Computed values

Task: estimate the HSE06 hybrid DFT result for Mo₂RhNi in Pmmm.
Answer: density of states within about 0.2 eV of the Fermi level 0.497 states/eV per atom and mean Fermi velocity 5.196 10⁵ m/s

Task: estimate the r2SCAN-L result for 1T-palladium diselenide (under 10 GPa).
Answer: density of states within about 0.2 eV of the Fermi level 0.420 states/eV per atom and mean Fermi velocity 5.671 10⁵ m/s

Q: What does HSE06 hybrid DFT give for AuCu₄Ag in F4̄3m?
A: The density of states within about 0.2 eV of the Fermi level is 0.251 states/eV per atom, the shear modulus (Hill average) is 40.42 GPa, the Young's modulus (Hill average) is 108.9 GPa, the elastic constant C11 is 156.4 GPa, the elastic constant C12 is 99.34 GPa and the elastic constant C44 is 51.01 GPa.

Q: What does HSE12s give for Mg2PtZn in Fm-3m?
A: The density of states within about 0.2 eV of the Fermi level is 0.252 states/eV per atom and the mean Fermi velocity is 12.98 10⁵ m/s.

Q: What does DFT (PBEsol) give for Ti3Co2Ga3 in P-62m?
A: The density of states within about 0.2 eV of the Fermi level is 0.514 states/eV per atom, the shear modulus (Hill average) is 80.00 GPa, the Young's modulus (Hill average) is 204.3 GPa, the elastic constant C11 is 260.3 GPa, the elastic constant C12 is 107.9 GPa and the elastic constant C13 is 106.6 GPa.

Task: estimate the HISS+SOC result for Sr2NiCuSb2 in P-6m2 (-1.2% biaxial strain in the (0001) plane).
Answer: density of states within about 0.2 eV of the Fermi level 0.191 states/eV per atom, energy relative to the unstrained cell 3.840 meV/atom and mean in-plane stress, positive in tension -2.041 GPa

Q: What does r2SCAN meta-GGA give for LaScPS in R3m?
A: The density of states within about 0.2 eV of the Fermi level is 0.362 states/eV per atom, the mean Fermi velocity is 6.264 10⁵ m/s, the Drude plasma energy (mean over directions) is 4.476 eV, the Drude plasma energy (in the basal plane) is 4.428 eV, the Drude plasma energy (along c) is 4.569 eV and the resistivity times mean free path, ρλ (mean over directions) is 17.07 10⁻¹⁶ Ω m².

Task: estimate the N12 result for Ru₅Ga in Cmmm (at the lattice parameters of Fe₅Ga).
Answer: density of states within about 0.2 eV of the Fermi level 0.931 states/eV per atom